{"compound": "a-SiO2 (4.1 OH/nm²)", "system": "(1-ethyl-1,4-cyclohexadiene)(ethylbenzene)ruthenium adsorbed on a full inhibitor layer of (dimethylamino)trimethylsilane (bound by SiMe3(NMe2) + H* → SiC3H9* + C2H7N; 2.8 per nm²), less one molecule per cell,, 1.45 nm² periodic slab model", "method": "transition-state theory on r²SCAN+rVV10", "remark": "not checked against measurements; one patch of a glass that a learned potential made; the slab has a lower form; with estimated vibrations", "Ea(molecular desorption, 250 °C) in the Arrhenius rate law [eV]": 0.75, "log10 A (s⁻¹), molecular desorption, 250 °C": 19.1, "log10 of the rate coefficient for molecular desorption in s⁻¹ at 150 °C": 10.2, "log10 of the rate coefficient for molecular desorption in s⁻¹ at 250 °C": 11.9, "log10 of the rate coefficient for molecular desorption in s⁻¹ at 350 °C": 13.0}
{"compound": "dissociative electron ionisation of an isolated CHF=CH molecule into H⁺, neutral CHFC and 2 outgoing electrons", "system": "parent molecule: 2-fluorovinyl radical", "method": "B2GP-PLYP-D3(BJ)//ωB97X-D3(BJ)", "remark": "not checked against measurements", "thermochemical threshold Eth(0 K) [eV]": 17.65}
{"compound": "gaseous RuH(CO)", "system": "name: carbonylhydridoruthenium", "method": "binary-encounter-Bethe (BEB) theory on Hartree-Fock orbitals with an ωB97M-V threshold", "remark": "not checked against measurements; Hartree-Fock's electronic state may differ from DFT's", "maximum total ionisation cross section by electron impact [Å²]": 9.27, "peak position of the electron-impact ionization cross section [eV]": 78}
{"compound": "gas-phase dissociation AlMe2(SMe)⁺ → AlMe2 + SMe⁺", "method": "ωB97M-V//ωB97X-D3(BJ)", "remark": "not checked against measurements", "ΔE_diss(0 K) [eV]": 4.64}
{"compound": "aqueous cleavage of the Si-O bond of SiF3-OAs(OH)2 (a cluster model of arsenic-doped oxide) by acid hydrolysis with H3O⁺", "system": "extra explicit waters: 3, etchant: 1 M, mechanism: associative", "method": "LC-ωPBE-D3(BJ)/SMD//B3LYP-D4", "remark": "this method missed its lab check; probably too high, as the hydronium must stay beside the bond", "ΔG(isolated reactants → Si–O cleavage TS4) at 25 °C [kJ/mol]": 56.6, "Gibbs energy ΔG of the post-reactive complex relative to the reactants at infinite separation (25 °C) [kJ/mol]": 40.2}
{"compound": "amorphous oxide of In and Zn in the atomic ratio 1:3", "system": "Zn atom (bonded to 4 O and 1 H; to 5 O without the defect; 1.82 Å from the defect) at an O vacancy holding one H (charge +1; as H on metal; the missing O was bonded to 2 In and 2 Zn; nearest metals Zn at 1.8 Å, Zn at 2.3 Å, In at 2.5 Å, In at 2.6 Å and Zn at 2.8 Å)", "method": "LAK on r²SCAN geometries", "remark": "such values missed their lab check; a learned potential made the glass", "QCC C_Q for Zn-67 [MHz]": 14.4}
{"compound": "gas-phase oxidative addition of HCl to Rh(CH2CHCH2)(CO)2 to form RhH(CH2CHCH2)Cl(CO)2", "method": "transition-state theory with Eckart tunneling on ωB97M-V//ωB97X-D3(BJ)", "remark": "this method missed its lab check on rates; may be far slower at low pressure", "common logarithm of the limiting high-pressure reaction probability per collision at 100 °C": -12.2, "common logarithm of the limiting high-pressure reaction probability per collision at 200 °C": -10.5, "common logarithm of the limiting high-pressure reaction probability per collision at 300 °C": -9.3, "common logarithm of the limiting high-pressure reaction probability per collision at 400 °C": -8.5}
{"compound": "α-AlF3(01-12) at its fivefold site", "system": "ligand transfer F* + HBr → Br* + HF, which hands Br to a top Al atom (originally bonded to 5 F), 1.92 nm² cell", "method": "r²SCAN+rVV10", "remark": "the ligand ends on another atom", "Br-Al distance in the product between the atoms that were meant to bond [Å]": 3.90}